DFT results

compound; symmetry; system; theory; remark; result
PtSe4Sn; P-3m1; -; vdW-DF-cx; -; calculated E_gap 0.00 eV
yttrium oxide (Y2O3); R-3c; +0.75% biaxial strain in the (0001) plane; DFT (PBEsol); doubtful; harmonic average of the effective mass of holes over crystal directions 2.181 m_e
C2Ge2PbSi3; Amm2; at 10 GPa; PET-OMAD-S (machine-learned potential); -; average volume per atom 15.6 Å3/atom
As3BiGaIn3; Amm2; -; HSEsol; doubtful: the step to a band edge, which was taken from another method's bands, may not hold here; calculated E_gap 0.00 eV
Sn2GeSiO8; Pm; +0.75% biaxial strain in the (001) plane; DFT (PBEsol); -; CBM effective mass 0.23 m_e
Cd4O6PbSr; Cmmm; -; r²SCAN+rVV10; -; harmonic average of the effective mass of holes over crystal directions 0.784 m_e
anti-Ruddlesden–Popper Bi2Ca4O; -; -; PBEsol+D4+SOC; -; average volume per atom 25.3 Å3/atom
B2Fe3Ni; Cmcm; -2% biaxial strain in the (001) plane; PET-OMat-S (machine-learned potential); -; "strain energy 8.739 meV atom⁻¹; mean in-plane stress σ∥ (positive = tensile) -7.731 GPa"